Calculated properties

Crystal & Symmetry & Case & Functional & ΔH$_{sol}$(Zn on Nb site) [eV] & E$_{sol}$(Zn_Nb) at the solubility limit [eV] & Volume change per Zn atom substituting for Nb [Å^3] \\
\hline
Hf$_4$NbC$_4$N & Cm & dilute Zn dopant & PBEsol & 3.05 & 3.05 & 1.6 \\